Calculated properties

crystal; space group; method; remark; result
YCu₆O₈Br; No. 225; r²SCAN; may be too low, without LO-TO splitting; maximum phonon wavenumber 583 1/cm
ordered Ba₀.₅Ca₀.₅As; No. 187; r2SCAN + SOC; The undoped crystal's own electrons and holes change the coefficient by 10 μV/K or more up to 10¹⁸ per cm³ at 300 K, up to 10¹⁹ at 600 K and up to 10²⁰ at 900 K, and the second set's often at heavier doping and lower temperature too. Those values, of which some even have their sign reversed, hang on the gap, and on giving electrons and holes the same relaxation time. r2SCAN usually makes a gap too narrow. HSE06 gives these bands a gap of 0.44 eV; "carrier concentration n = p in the undoped material at 300 K 5.4e+17 cm⁻³; carrier concentration n = p in the undoped material at 600 K 6.7e+18 cm⁻³; carrier concentration n = p in the undoped material at 900 K 2.3e+19 cm⁻³"